- clean AlN(10$\bar{1}$0), surface Al atom (bonded to 3 N, and to N of the adsorbate; level with the adsorbate-free surface's top heavy atom; Al-N 1.80 to 1.89 Å, Al-adsorbate N 2.00 Å; one of 3 alike) beside reacted Ta(NMe2)5 (split into C8H24N4Ta (on Al and N) and C2H6N (on Al)), surface concentration Γ = 0.59 nm⁻²: PBEsol ΔSCF on r2SCAN+rVV10 geometries (remark: its lab check passed, but had no case like this; other products may be lower) Al 2p3/2 core-level shift with respect to the substrate line 0.13 eV